1. Cu(111) (clean surface), surface Cu atom (bonded to 9 Cu, and to Al of the adsorbate; level with the adsorbate-free surface's top heavy atom; one of 2 alike) beside intact adsorbed AlHMe2, adsorbate coverage of 1.14 per nm²: r²SCAN ΔSCF on r²SCAN+rVV10 geometries (remark: its lab check passed, but had no case like this) Cu 2p3/2 core-level binding energy relative to EF (calibrated against one experimental peak) 932.71 eV, XPS chemical shift of Cu 2p3/2 from the substrate component -0.10 eV, initial-state contribution to the substrate-referenced copper 2p3/2 binding-energy shift -0.14 eV, final-state component of the Cu 2p3/2 CLS (referenced to the substrate line) 0.04 eV